Calculated properties

Formula	Symmetry	Functional	Theoretical energy gap [eV]
Rb2PbSeS	P2_1/m, no. 11	HSE06	1.8
CaAlSi2	P-3m1, no. 164	r²SCAN	0.0